DFT results

crystal; space group; system; method; result
Ag3Au3Sn2; R3m; on the lattice of Ag3Cu3Sn2; r²SCAN; "mean nearest-neighbour distance 2.757 angstrom; average distance from the Au site to its first coordination shell 2.922 angstrom"
MnRh5Cu2; I4/mmm; +1.6% biaxial strain in the (100) plane, other dimensions held; r²SCAN; "mean nearest-neighbour distance 2.652 angstrom; minimum first-shell distance around Rh 2.643 angstrom; longest center-to-vertex distance in the Rh coordination polyhedron 2.708 angstrom"
Fe6Ga2N; P4/mmm; +2.4% biaxial strain in the (001) plane, other dimensions held; GGA-PBEsol; "mean nearest-neighbour distance 2.180 angstrom; minimum first-shell distance around Ga 2.571 angstrom; longest center-to-vertex distance in the Ga coordination polyhedron 2.684 angstrom"
La2Pd4Al3Si; P-4m2; on the lattice of La2Pd4Ga3Si; r²SCAN; "mean nearest-neighbour distance 2.673 angstrom; average distance from the Al site to its first coordination shell 2.520 angstrom"
YMn2SnSi; I4mm; +2% uniaxial strain along [110], other dimensions held; GGA-PBEsol; "mean nearest-neighbour distance 2.533 angstrom; minimum first-shell distance around Si 2.346 angstrom; longest center-to-vertex distance in the Si coordination polyhedron 2.346 angstrom"
InRu2P; Cmcm; on the lattice of MgRu2P; r²SCAN; "mean nearest-neighbour distance 2.391 angstrom; In-site bond length averaged over the 13 nearest neighbours 2.884 angstrom"
RuPt; P4/mmm; +1.12% shear strain between [001] and [100]; r²SCAN; "mean nearest-neighbour distance 2.714 angstrom; minimum first-shell distance around Pt 2.714 angstrom; longest center-to-vertex distance in the Pt coordination polyhedron 2.750 angstrom"
IrCo5Ni; Cmmm; +3% biaxial strain in the (100) plane, other dimensions held; GGA-PBEsol; "mean nearest-neighbour distance 2.501 angstrom; minimum first-shell distance around Co 2.475 angstrom; longest center-to-vertex distance in the Co coordination polyhedron 2.602 angstrom"